Task: estimate the HSE06 result for C4 N1 O1 Zr6 [C2/m, #12].
Answer: theoretical band gap 0.00 eV

Q: What does PBEsol+DMFT give for the (100) surface of BaCoSi [P4/nmm] (3.9 Å film)?
A: The theoretical band gap is 0.00 eV.

Q: What does LDA give for the (100) surface of Mo2 Sb3 [C2/m, #12] (11.8 Å slab)?
A: The theoretical band gap is 0.00 eV.

Task: estimate the PBEsol result for a (11-20)-cut slab of Ba1 Ga2 La1 Pd2 (ca. 9 Å thick).
Answer: theoretical band gap 0.00 eV

Task: estimate the HSE06 result for the (110) surface of S4 Sn1 Ti1 [Imma, #74] (7.5 Å slab).
Answer: theoretical band gap 1.44 eV

Task: estimate the SG4 result for the (010) surface of Ge2 Hf2 Ni1 [C2/m, #12] (7.8 Å slab).
Answer: theoretical band gap 0.00 eV

Task: estimate the HSE06 result for the (10-10) surface of MgLaPd [P-62m] (19.8 Å film).
Answer: theoretical band gap 0.00 eV

Q: What does PBEsol give for Si4CGe3 [P3m1]?
A: The theoretical band gap is 0.00 eV.

Q: What does r2SCAN give for Ga2 P1 Sb1 [Pmn2_1, #31]?
A: The theoretical band gap is 0.18 eV.

Q: What does HSE06+D3(BJ) give for Nb1 S6 Sn2 [C2/m, #12]?
A: The theoretical band gap is 0.00 eV.

Task: estimate the PBEsol result for C2 Ge1 Nb4 Si1 [P-6m2, #187].
Answer: theoretical band gap 0.00 eV

Task: estimate the HSE06 result for the (10-11) surface of C8 La1 [P6/mmm, #191] (6.3 Å slab).
Answer: theoretical band gap 0.00 eV

Q: What does HSE06 give for Ag1 B1 C4 N1 P3 [R3m, #160]?
A: The theoretical band gap is 4.27 eV.

Task: estimate the HSE06 result for As2 Se4 Sr1 [P1, #1].
Answer: theoretical band gap 1.66 eV

Task: estimate the LDA result for the (100) surface of Ge2 Np1 Rh2 [I4/mmm, #139] (6.1 Å slab).
Answer: theoretical band gap 0.00 eV

Q: What does GAM give for HgAlGaSe2Te2 [C2]?
A: The theoretical band gap is 1.14 eV.

Task: estimate the HSE12s result for FeNi3P2 [C2/c].
Answer: theoretical band gap 0.00 eV

Task: estimate the HISS result for the (11-20) surface of In1 S1 Sc2 [R-3m, #166] (3.5 Å slab).
Answer: theoretical band gap 0.00 eV

Task: estimate the HSE06 result for a (001)-cut slab of Co3 Fe4 (roughly 10 Å in thickness, a {100} face of the cubic parent, outermost iron substituted with ruthenium).
Answer: theoretical band gap 0.00 eV

Task: estimate the HSE06 result for the (110) surface of Al3 Fe1 Rh2 [P4/mmm, #123] (6.2 Å slab).
Answer: theoretical band gap 0.00 eV

Q: What does HSE06+D3 give for Br1 I1 S2 Sc2 [Pmm2, #25]?
A: The theoretical band gap is 2.82 eV.

Task: estimate the HISS result for the (10-10) surface of Ba2 Pt3 Zn6 [P-62m, #189] (6.8 Å slab).
Answer: theoretical band gap 0.00 eV

Q: What does r²SCAN0 give for Na2 S1 Se3 Sn1 Zn1 [Cm, #8]?
A: The theoretical band gap is 2.31 eV.

Q: What does HSE06 give for La5 Nb2 O12 [C2/m, #12]?
A: The theoretical band gap is 0.00 eV.

Task: estimate the r2SCAN result for Al3 As1 In2 P4 [Imm2, #44].
Answer: theoretical band gap 1.78 eV

Task: estimate the HSE06@PBE result for the (100) surface of theta-alumina (5.7 Å slab).
Answer: theoretical band gap 6.17 eV
Experiment gives bulk Al2O3 (θ, C2/m) a band gap of 7.4 eV.

Task: estimate the HSE06 result for the (100) surface of Cr7 V1 [I4/mmm, #139] (10.0 Å slab).
Answer: theoretical band gap 0.00 eV

Q: What does LDA give for S8 Sn3 Ti1 [P2/m, #10]?
A: The theoretical band gap is 0.17 eV.

Task: estimate the MVS result for cadmium selenide [P4_2/mnm, #136].
Answer: theoretical band gap 2.07 eV
Experimentally, CdSe (P63mc) has a band gap of 1.8 eV (295 K).

Task: estimate the HSE12s result for Ga2 Mg1 Sr1 Zn1 [I-4m2, #119].
Answer: theoretical band gap 0.00 eV

Task: estimate the HSEsol result for the (010) surface of Hg2 S3 Zn1 [Cmc2_1, #36] (3.5 Å slab).
Answer: theoretical band gap 2.27 eV

Task: estimate the PBEsol result for HfNb2C3 [P-3m1].
Answer: theoretical band gap 0.00 eV